First-principles data

| Compound | System | Functional | Remark | Result |
|---|---|---|---|---|
| aqueous cleavage of the Hf-O bond in Hf(OH)₃-OY(OH)₂(H₂O) (cluster model of doped or mixed HfO₂) by H₂O₂ with its O-O bond intact | pathway with the entering group first bound to the metal, at 1 M etchant with 3 more explicit waters | ωB97M-V/SMD//B3LYP-D4 | this method missed its lab check; the change with temperature is unreliable; the metal has fewer neighbors than in many solids, so may react far more easily than its film; the metal may hold too few waters; ωB97M-V's barriers on metals are below measured ones; forms with a further bridge, which can be much lower, were left out | Gibbs energy barrier at 80 °C (largest rise from the reactants or any minimum reached first) 61.8 kJ/mol; log10 of the Eyring rate per bond in s⁻¹ (80 °C, 1 mol/L of etchant) 3.7 |
| Al in place of Zr paired with a vacancy of O at the 180° domain wall on (010) in polar orthorhombic (Pca21) ZrO2 | with the tetragonal pattern reversed and the polar layers in register, which is locally Pbca, charge +1, defect at (0, 0, 0) and (-0.25, -0.25, -0.25) of the non-polar parent's cell, 3-fold O site, one defect per 54 Å² of wall, wall moving with oxygen crossing the cation plane | PBEsol on r²SCAN+rVV10 geometries | not checked against measurements; the defect partly reverses its neighbours; the defect changes its form as the wall passes; a layer can be half reversed, so the wall's places are only nominal; a lower form, in which an atom hops or much of the host moves, isn't counted; uncorrected for its images' field, which can attract the wall | barrier for the wall to step through the defect (easier direction) 0.424 eV; barrier for the wall to step through the defect (harder direction) 0.584 eV; highest overall climb for the wall to pass the defect (easier direction) 0.973 eV; highest overall climb for the wall to pass the defect (harder direction) 1.278 eV |
| gaseous InCl(NMe3) | name: chloro(trimethylamine)indium | binary-encounter-Bethe (BEB) theory on Hartree-Fock orbitals with an ωB97M-V threshold | this method missed its lab check | peak total electron-impact ionization cross section 17.7 Å² |
| baddeleyite (zirconium dioxide) | Ga–C defect pair (GaZr–CO), most favourable atomic arrangement for each defect charge | HSE | its two charges lie on unlike sites or axes; not checked against measurements | transition level above valence band (+1/-3) 3.49 eV; pressure coefficient of the transition level's height above the valence band (+1/-3) 11 meV/GPa; pressure coefficient of the transition level's depth below the conduction band (+1/-3) -15 meV/GPa |
| amorphous GaZnO_x (Ga/Zn = 2/1) | O atom (neighbours Ga at 1.81 Å (which has 4 O), Ga at 1.90 Å (3 O), Zn at 1.90 Å (4 O); 2.82 Å from the defect) at an O vacancy holding one H (charge -1; as H on metal; the missing O was bonded to 2 Ga and 1 Zn; nearest metals Ga at 1.6 Å, Zn at 1.8 Å, Ga at 3.1 Å, Zn at 3.4 Å and Ga at 3.5 Å) | HSE06 on r²SCAN geometries | such values missed their lab check; a learned potential made the glass; metals trap two of the electrons | quadrupole coupling C_Q of ¹⁷O 5.61 MHz; field-gradient asymmetry η 0.10 |
| reaction Al(CH3CH(CH2)CH3)2(acac)* → Al(CH3CH(CH2)CH3)(acac)* + CH3CH(CH2)CH3* on Al/Cu-terminated η2-CuAl(001) (axes b < c < a) | acac: acetylacetonate | optB88-vdW//rev-vdW-DF2 | the same calculation in rev-vdW-DF2 missed its lab check | activation barrier from the adsorbed reactant 0.47 eV; energy of the transition state relative to the gas-phase reactant -2.27 eV |
| reaction NiCp(NO)* → Ni(Cp)* + NO* on Al-terminated Ni2Al3(10-11) | - | harmonic transition-state theory on rev-vdW-DF2 | this method missed its lab check on barriers; it probably has a faster way to split; only an estimate, as no saddle converged; further bonds break past the saddle | log10 of the forward rate constant in s⁻¹ (200 °C) 9.4; log10 of the forward rate constant in s⁻¹ (300 °C) 10.0; log10 of the forward rate constant in s⁻¹ (400 °C) 10.4; log10 of the backward rate constant in s⁻¹ (300 °C, per site at unit coverages) -10.5; log10 of the reaction probability per collision from the gas (300 °C) 0.0 |
| SiHCl₂ surface species on the mixed Co–Si termination of CoSi(100) with cyclopentadienyl (Cp) preadsorbed at an areal density of 1.9 nm⁻² | periodic surface cell of 1.56 square nanometres | r²SCAN+rVV10//rev-vdW-DF2 | the same calculation in rev-vdW-DF2 missed its lab check on clean surfaces; the slab's lower magnetic state isn't used | formation energy (against HCl(g), SiH4(g) and H2(g)) -3.48 eV |